First-principles data

AsPV2O8 (Amm2) was studied in LDA+U, where its me* equals 2.59 m_e. Within PBEsol, Sc2InGaN4 (Pmm2) (remark: doubtful) is found to have a me* of 0.55 m_e. AlB3N2P2 (Imm2) was studied in GFN1-xTB (tight binding), where its me* equals 2.18 m_e. hexagonal MoTe2 was studied in PBE, where its me* equals 0.52 m_e. Within PBE+D3(BJ), In4Al4S3Se5 (Pm) (remark: doubtful) is found to have a me* of 0.20 m_e. CaPbMg4S6O24 (P-3) was studied in PBE (remark: doubtful), where its me* equals 4.26 m_e. HfTiSnSiO8 (I-4m2) was studied in PBEsol, where its me* equals 2.16 m_e. Li8Se3S (Pm-3m) was studied in PBE, where its me* equals 0.38 m_e.